- tantalum monocarbide (space group Fm-3m, No. 225), solute Na atoms, element-rich limits at μi = μi(pure element) or where a vacancy formation energy reaches zero, other compounds neglected: PBEsol on r2SCAN geometries (remark: the same calculation in r2SCAN missed its lab check) activation energy for Ta-vacancy-mediated diffusion at equilibrium under Ta-rich conditions, referenced to the most stable site 8.92 eV, activation energy for Ta-vacancy-mediated diffusion at equilibrium under C-rich conditions, referenced to the most stable site 8.49 eV
- ditantalum nitride (space group P-31m, No. 162), solute Be atoms, element-rich limits at μi = μi(pure element) or where a vacancy formation energy reaches zero, other compounds neglected: RPBE on r2SCAN geometries (remark: the same calculation in r2SCAN missed its lab check) activation energy for Ta-vacancy-mediated diffusion at equilibrium under Ta-rich conditions, referenced to the most stable site 6.12 eV, activation energy for Ta-vacancy-mediated diffusion at equilibrium under N-rich conditions, referenced to the most stable site 3.69 eV